Calculated properties

K4TiMn2Sb4 (I-42m) | r²SCAN+rVV10 | density: 3.77 g/cm³ | cohesive energy: 2.96 eV/atom
Na3Mn2S4 (C2/c) | r2SCAN | density: 2.68 g/cm³ | energy above competing phases: 21 meV/atom | cohesive energy: 3.58 eV/atom | states at Fermi level: 0.12 per eV per atom
Ni4SiB (P-6) | r2SCAN | density: 7.81 g/cm³ | energy above competing phases: 33 meV/atom | cohesive energy: 5.30 eV/atom | states at Fermi level: 0.49 per eV per atom
AgCuO2 (C2/m) | PBE | density: 6.32 g/cm³ | energy above competing phases: 16 meV/atom | cohesive energy: 3.42 eV/atom | states at Fermi level: 0.40 per eV per atom
MnFeSiN3 (C2) | r2SCAN | density: 4.68 g/cm³ | cohesive energy: 5.21 eV/atom
Y2GeS4 (Fd-3m) | r2SCAN | density: 3.49 g/cm³ | energy above competing phases: 100 meV/atom | cohesive energy: 5.13 eV/atom
Cs2GeF6 (Fm-3m) | r2SCAN | density: 4.15 g/cm³ | energy above competing phases: -65 meV/atom | cohesive energy: 4.19 eV/atom [experimental value: density = 4.1 g/cm³ (298 K)]
Li2MgTiO4 (P21/c) | r2SCAN | density: 2.72 g/cm³ | cohesive energy: 5.45 eV/atom